DFT results

a free-standing (112) film of 6 cation layers cut from tetragonal (P42/nmc) Hf0.5Zr0.5O2, indexed on a 3.6 × 3.6 × 5.2 Å cell, Hf and Zr in alternate planes, bare
functional: r2SCAN+rVV10
remark: not checked against measurements; the film left that phase as it relaxed, and what it became depends on the search
surface excess energy per unit area relative to the parent crystal, averaged over both sides: 1.804 J m-2
E − E(bulk monoclinic P21/c): 783.1 meV per cation
magnitude of the vacuum-level offset between the two faces: 0.00 eV

unsupported 8-cation-layer (011) slab cleaved from ferroelectric o-HfO$_2$ (Pca21), [001] polar axis, 1×2 in-plane cell, 1 OH⁻ per 74 Å² cell bound to the positive side, each balanced by one H⁺ bound to the negative side
functional: r2SCAN on r2SCAN+rVV10 geometries
remark: not checked against measurements; includes the effect of the field from its faces' net charge
slab energy in excess of the bulk crystal and free H$_2$O at 0 K, divided by the total area of both surfaces: 1.538 J m-2
E$_{form}$ from bulk monoclinic P21/c and free molecular H$_2$O at 0 K: 507.3 meV per cation

unsupported 5-cation-layer (111) slab cleaved from ferroelectric o-ZrO$_2$ (Pca21), polarization along c, NH substituted for O on both surfaces, 2 per surface per 46 Å² cell
functional: PBEsol on r2SCAN+rVV10 geometries
remark: not checked against measurements; includes the effect of the field from its faces' net charge
area-normalized excess energy ΔE/2A (average of both faces, relative to the crystal and free NH$_3$ and H$_2$O at 0 K): 1.933 J m-2
formation energy relative to bulk monoclinic P21/c and gas-phase NH$_3$ and H$_2$O at 0 K: 604.3 meV per cation
ΔE$_{rxn}$ of the bare slab with NH$_3$, evolving H$_2$O, per O exchanged for NH (negative if exothermic): 0.916 eV